{"compound": "threefold-coordinated (sp²) amorphous BN", "system": "one Xe atom", "method": "rev-vdW-DF2 on r²SCAN+rVV10 geometries", "remark": "not checked against measurements; the glass is a bond-switching model", "median permeation barrier over 5 cells (highest point on the lowest-barrier path through the glass, relative to the free gas) [eV]": 4.63, "migration barrier from the lowest-energy site to the highest saddle point on the most favorable path through the glass, median across 5 simulation cells [eV]": 4.74}
{"compound": "alpha-GaN", "system": "As–F complex (As_N–F_N), charge +2, atom: Ga with 2 N at 1.87 Å, 1 As at 2.23 Å and 1 F at 2.28 Å, 2.2 Å from the defect", "method": "r²SCAN", "net Bader charge on Ga in the ground state [e]": 1.38, "Bader charge difference Δq of Ga (defective minus pristine crystal) [e]": -0.23}